| Crystal | Space group | Case | Theory | Remark | Result |
|---|---|---|---|---|---|
| BaMg3(CO3)4 | R32 | interstitial O | HSE | further charges may be stable | transition level above valence band (0/-1) 2.71 eV; transition level below conduction band (0/-1) 4.10 eV; transition level above valence band (-1/-2) 2.99 eV; transition level below conduction band (-1/-2) 3.83 eV |
| NaLi2CuBr4 | I-42m | Li vacancy | HSE | further charges may be stable | transition level above valence band (0/-1) 0.60 eV; transition level below conduction band (0/-1) 3.43 eV |
| alpha-Mg3N2 | - | Cu_{Mg} defect | r2SCAN with HSE06 band edges | further charges may be stable | transition level above valence band (0/-1) 1.63 eV; transition level below conduction band (0/-1) 1.12 eV |
| monoclinic HfO2 | P21/c | F_{O}–Zr_{Hf} | HSE | - | transition level above valence band (+1/0) 5.19 eV; transition level below conduction band (+1/0) 0.49 eV; transition level above valence band (0/-1) 5.61 eV; transition level below conduction band (0/-1) 0.07 eV |
| orthorhombic Y2TiO5 | Pnma | Al on Ti's site | r2SCAN with HSE06 band edges | - | transition level above valence band (0/-1) 1.27 eV; transition level below conduction band (0/-1) 3.92 eV |
| Nd(IO3)3 | P21/c | Mg_{Nd} defect | DD-RSH-CAM | further charges may be stable; 4f levels left out | transition level above valence band (+2/-1) 1.95 eV; transition level below conduction band (+2/-1) 4.36 eV |
| GaAlP2 | R3m | v_{Ga} defect | r2SCAN with HSE06 band edges | further charges may be stable | transition level above valence band (-1/-2) 1.25 eV; transition level below conduction band (-1/-2) 1.01 eV; transition level above valence band (-2/-3) 1.58 eV; transition level below conduction band (-2/-3) 0.68 eV |
| Dy3AgGeS7 | P63 | v_{S} defect, on the 6c site with fractional coordinates (0.1, 0.58, 0.65) | DD-RSH-CAM | further charges may be stable; 4f levels left out | transition level above valence band (+2/0) 1.24 eV; transition level below conduction band (+2/0) 1.91 eV |
| AgAlSeS | Cc | S on Al's site | HSE | - | transition level above valence band (+1/0) 0.46 eV; transition level below conduction band (+1/0) 2.23 eV; transition level above valence band (0/-1) 1.12 eV; transition level below conduction band (0/-1) 1.56 eV; transition level above valence band (-1/-2) 1.96 eV; transition level below conduction band (-1/-2) 0.72 eV |
| CaAgScS3 | P21/m | v_{Ca} defect | HSE | further charges may be stable | transition level above valence band (+2/0) 0.20 eV; transition level below conduction band (+2/0) 1.35 eV; transition level above valence band (0/-2) 0.22 eV; transition level below conduction band (0/-2) 1.34 eV |
| La2(SeO3)3 | Pnma | v_{La} defect | r2SCAN with HSE06 band edges | further charges may be stable | transition level above valence band (-1/-3) 1.93 eV; transition level below conduction band (-1/-3) 3.12 eV |
| 2H-MoS2 | P63/mmc | Au_{Mo} defect | HSE | - | transition level above valence band (+1/0) 0.00 eV; transition level below conduction band (+1/0) 1.45 eV; transition level above valence band (0/-1) 0.71 eV; transition level below conduction band (0/-1) 0.74 eV; transition level above valence band (-1/-2) 1.35 eV; transition level below conduction band (-1/-2) 0.10 eV |
| K₃Au₃Sb₂ | R3̄m, #166 | Tb substitutional on Au | HSE | 4f levels left out | transition level above valence band (+2/+1) 0.50 eV; transition level below conduction band (+2/+1) 0.90 eV; transition level above valence band (+1/0) 1.18 eV; transition level below conduction band (+1/0) 0.21 eV |
| clinopyroxene MgGeO3 | - | Li_{Mg} defect, Wyckoff position 4e at (0, 0.73, 0.25) | r2SCAN with HSE06 band edges | further charges may be stable | transition level above valence band (0/-1) 1.45 eV; transition level below conduction band (0/-1) 3.14 eV |
| Ba2Si5N8 | Pmn21 | N_{i} defect | r2SCAN with HSE06 band edges | - | transition level above valence band (+1/0) 1.03 eV; transition level below conduction band (+1/0) 3.10 eV; transition level above valence band (0/-1) 2.17 eV; transition level below conduction band (0/-1) 1.95 eV; transition level above valence band (-1/-3) 3.42 eV; transition level below conduction band (-1/-3) 0.70 eV |
| Ba2ZnBi2 | Ibam | H_{i} defect | DD-RSH-CAM | - | transition level above valence band (+1/-1) 0.12 eV; transition level below conduction band (+1/-1) 0.46 eV |
| CdCON2H4Cl2 | P-1 | F_{O} defect | HSE | - | transition level above valence band (+1/-1) 3.20 eV; transition level below conduction band (+1/-1) 2.06 eV |
| Y3Cu3Sb4 | I-43d | Mg_{Cu} defect | r2SCAN with HSE06 band edges | - | transition level above valence band (+1/0) 0.62 eV; transition level below conduction band (+1/0) 0.01 eV |
| Ba3S4I2 | C2/c | Se_{I} defect | HSE | - | transition level above valence band (+1/-1) 0.89 eV; transition level below conduction band (+1/-1) 2.36 eV |
| Rb2YScTe4 | P2/m | Mg_{Y} defect | HSE | further charges may be stable | transition level above valence band (0/-1) 0.04 eV; transition level below conduction band (0/-1) 1.72 eV |
| AgMg2AlSe4 | I-42m | Li_{Mg} defect | r2SCAN+rVV10 with HSE06 band edges | further charges may be stable | transition level above valence band (0/-1) 0.66 eV; transition level below conduction band (0/-1) 2.25 eV |
| MgHgSe2 | P-4m2 | La on Hg's site | r2SCAN+rVV10 with HSE06 band edges | - | transition level above valence band (+1/0) 1.50 eV; transition level below conduction band (+1/0) 0.01 eV |
| Y2ScInS6 | R3 | v_{Sc} defect | HSE | - | transition level above valence band (-1/-3) 1.45 eV; transition level below conduction band (-1/-3) 1.19 eV |
| rock-salt MgO | - | B_{Mg}–v_{O} | HSE | B_Mg–v_O can rearrange into a lower defect | transition level above valence band (+3/+2) 2.74 eV; transition level below conduction band (+3/+2) 3.80 eV; transition level above valence band (+2/+1) 3.86 eV; transition level below conduction band (+2/+1) 2.68 eV; transition level above valence band (+1/0) 5.32 eV; transition level below conduction band (+1/0) 1.22 eV |